| formula | system | method | remark | effective coordination number of La | largest displacement of La from its ideal site [Å] | largest displacement of O from its ideal site [Å] | mean bond length of Li [Å] | shortest bond of Li [Å] | effective coordination number of Li |
|---|---|---|---|---|---|---|---|---|---|
| La-doped rutile TiO2 with 2 La replacing Ti and 2 interstitial Li per 8 formula units | space group P1, fully optimized lattice, most stable atomic arrangement found | r²SCAN+rVV10 | not checked against measurements; the rutile cell is partly reconstructed; another form of the cell is lower in this method | 6.8 | 0.84 | 1.13 | 2.007 | 1.911 | 4.4 |